Compound  System  Functional  Remark  Result
an O vacancy with added N near the interface of amorphous SiO2 on amorphous InGaZnO4  0.3 Å into the amorphous SiO2 from interface 1  HSE06  one site in one model; the passivant doesn't stay bonded at the defect; its depth differs with its charge  total spin moment in charge state +4 1 μ_B; length of the shortest bond formed by the N atom, with O, charge state +4 1.139 angstrom; partial charge of the nitrogen atom from intrinsic atomic orbitals, charge state +4 0.14 e; maximum on-site spin moment from Hirshfeld partitioning, on N, charge state +4 0.51 μ_B
N vacancy close to the Si(001)/Si3N4 interface  0.1 Å into the Si from interface 1, at a site bonded to 3 Si  HSE06  one site in one model  total spin moment in charge state -1 0.00 μ_B; d(Si–Si), shortest across the vacancy in the -1 charge state 2.72 angstrom
an adatom of Cu on free-standing monolayer 2H-WSe2  -  HSE06  such sites, shapes and spins missed their lab check  M_tot (spin only, q = +1) 0.0 μ_B; nearest-neighbour Cu–Se distance in charge state +1 2.36 angstrom; height of copper above the surface atomic plane of the 2D layer (charge state +1) 1.26 angstrom; Bader net charge on copper in charge state +1 0.49 e; M_tot (spin only, q = 0) 1 μ_B; nearest-neighbour Cu–Se distance in charge state 0 2.47 angstrom
interstitial O near the a-HfO2/a-InGaZn4O7 interface  0.5 Å into the amorphous InGaZn4O7 from interface 1, bonded to 1 Ga + 1 Hf + 1 O at charge 0, bonded to 1 Ga + 1 Hf + 2 Zn at charge -2  HSE06  one site in one model  total spin moment in charge state -2 0.00 μ_B; length of the shortest bond formed by the O atom, with Ga, charge state -2 1.905 angstrom; partial charge of the oxygen atom from intrinsic atomic orbitals, charge state -2 -1.03 e
V_Si near the interface of 4H-SiC with SiO2 on both polar c-plane faces  3.2 Å into the 4H-SiC from interface 1, the Si face, (0001), of 4H-SiC against SiO2, at a site bonded to 4 C  HSE06  one site in one model  total spin moment in charge state -4 0.00 μ_B; d(C–C), shortest across the vacancy in the -4 charge state 3.39 angstrom
near-interfacial V_O defect with one N atom added, a-HfO2 on a-In3GaZn2O8  2.9 Å into the amorphous In3GaZn2O8 from interface 1  HSE06  one site in one model  total spin moment in charge state +1 0.00 μ_B; length of the shortest bond formed by the N atom, with O, charge state +1 1.502 angstrom; partial charge of the nitrogen atom from intrinsic atomic orbitals, charge state +1 -0.57 e
Sn on Ga's site with added H near the interface of amorphous Al2O3 on amorphous InGaZnO4  0.6 Å into the amorphous InGaZnO4 from interface 1  HSE06  one site in one model  total spin moment in charge state +1 1 μ_B; maximum on-site spin moment from Hirshfeld partitioning, on Sn, charge state +1 0.46 μ_B
Se-site P in free-standing 1T-PtSe2 single layer  -  HSE06  such sites, shapes and spins missed their lab check  M_tot (spin only, q = -1) 0.0 μ_B; nearest-neighbour P–Pt distance in charge state -1 2.39 angstrom; Bader net charge on phosphorus in charge state -1 0.23 e
O vacancy near the interface between amorphous HfO2 and monolayer MoS2, HfO2 on top  3.1 Å into the amorphous HfO2 from interface 1, at a site bonded to 3 Hf  HSE06+D3(BJ)  one site in one model  total spin moment in charge state +2 0.00 μ_B; d(Hf–Hf), shortest across the vacancy in the +2 charge state 3.40 angstrom
interstitial H near the a-Al2O3/a-InGaZn4O7 interface  1.2 Å into the amorphous InGaZn4O7 from interface 1, bonded to 1 O at charge +1, bonded to 1 In at charge -1  HSE06  one site in one model  total spin moment in charge state -1 0.00 μ_B; length of the shortest bond formed by the H atom, with In, charge state -1 1.785 angstrom; partial charge of the hydrogen atom from intrinsic atomic orbitals, charge state -1 -0.29 e
O vacancy near the interface between amorphous HfO2 and monolayer WSe2, HfO2 on top  4.2 Å into the amorphous HfO2 from interface 2, at a site bonded to 3 Hf  HSE06+D3(BJ)  one site in one model  total spin moment in charge state +1 1 μ_B; d(Hf–Hf), shortest across the vacancy in the +1 charge state 3.35 angstrom; maximum on-site spin moment from Hirshfeld partitioning, on Hf, charge state +1 0.27 μ_B
a Si dangling bond (backed by two N and one O) with added F near the interface of Si2N2O on Si(001)  3.4 Å into the amorphous Si2N2O from interface 2  HSE06  one site in one model  total spin moment in charge state 0 0.00 μ_B; length of the shortest bond formed by the F atom, with Si, charge state 0 1.574 angstrom; partial charge of the fluorine atom from intrinsic atomic orbitals, charge state 0 -0.53 e